cubic zinc-blende AlN with 8.33% of the cations substituted by In and 8.33% by Lu, σ = 0, single SQS configuration, Al$_{40}$In$_{4}$Lu$_{4}$N$_{48}$ by r2SCAN+rVV10 → average AIM (Bader) charge of Al 2.49 e, average AIM (Bader) charge of Lu 1.91 e, average AIM (Bader) charge of In 1.49 e, average AIM (Bader) charge of N -2.36 e
layered hexagonal (held flat) Al0.67Sc0.33N with Ca on 4.17% of the cation sites and Ti on 4.17% of the cation sites, stress-free, one quasi-random Al28Sc16Ti2Ca2N48 cell by r2SCAN+rVV10 → average AIM (Bader) charge of Al 2.51 e, average AIM (Bader) charge of Sc 1.88 e, average AIM (Bader) charge of Ti 2.06 e, average AIM (Bader) charge of Ca 1.39 e, average AIM (Bader) charge of N -2.23 e